We ran DFT-r2SCAN on BrFe2Sb (R-3m, no. 166) and found that its N(E) within ~0.2 eV of EF is 1.061 states/eV per atom, its average Fermi velocity is 2.618 10⁵ m/s, its electron spin polarization in an energy window around EF is -34.13 % and its maximum local spin moment is 2.929 μB.
We ran DFT-PBE on 2H-copper indium oxide (P6_3/mmc, no. 194) and found that its compression modulus is 120 GPa.
When Mg4CdZnO6 (P2/m) is calculated with SevenNet-0+D3(BJ) (machine-learned potential), the GH is 72.33 GPa, the Young's modulus E in the Hill approximation is 187.1 GPa, the Poisson's ratio from the Hill-averaged bulk and shear moduli is 0.294, the longitudinal sound speed in the polycrystalline material is 6.993 km s⁻¹, the transverse wave speed cT in a polycrystalline solid is 3.780 km s⁻¹ and the Debye temperature ΘD from the average sound velocity is 580.3 K.
When BiScSeTe2 (R3m, no. 160) is calculated with PET-MAD-S 1.6+D3(BJ) (machine-learned potential), the lowest zone-center optical phonon frequency (negative if imaginary) is 37.26 1/cm.